Computed values

Calculations on C10H8I2N2Zn (space group C2/c, no. 15) with r2SCAN+rVV10 shifted to the HSE06 gap yield an onset of direct absorption at 1 per μm of 3.44 eV, a theoretical onset above band gap of 0.06 eV, an onset of direct absorption at 10 per μm of 4.01 eV, a direct absorption at 589 nm of 0.00 per μm and an efficiency of an ideal solar cell 0.5 μm thick by direct absorption of 1.5 %.
Calculations on CaMoO6Se (space group P-1, no. 2) with r²SCAN yield an elastic constant (C45) of 2.1 GPa, an elastic constant (C46) of 4.6 GPa and an elastic constant (C56) of 3.3 GPa.
Calculations on Ge3F8 (space group P2_1/c, no. 14) with r2SCAN+rVV10 yield a hole mass (along b) of 2.3 m_e, a hole mass (at 7° from the normal to the ab plane) of 2.5 m_e and a hole mass (at 7° from a) of 8.6 m_e.
With r2SCAN+U, we obtain for Cr2Al16Y7Ca5Si2O48 (space group P1, no. 1) an electrons per atom (filled shells, Si 3p) of 0.9, a band centre from the valence band top (filled shells, Si 3p) of -4.67 eV, an electrons per atom (filled shells, O 2p) of 5.1 and a band centre from the valence band top (filled shells, O 2p) of -2.54 eV.